First-principles data

When the gas-phase electron-impact dissociative ionization e + MoCl₂(CO)₂ → MoCl(CO)₂⁺ + Cl + 2e is calculated with r²SCAN-D4//ωB97X-D3(BJ) (remark: not checked against measurements; a ground state's spin is unsure), the thermochemical threshold energy at 0 K is 12.11 eV.
We ran r²SCAN+rVV10 on dicarbonyl(methylcyclopentadienyl)(nitrosyl)molybdenum adsorbed on amorphous Si3N4 with 4.3 NH2 and 4.3 NH per nm² (1.16 nm² cell) (remark: one patch of a glass that a learned potential made; the slab has a lower form) and found that its shortest distance from the molecule's Mo to the surface's H is 3.07 Å and its net Bader charge of the adsorbed molecule is -0.04 e.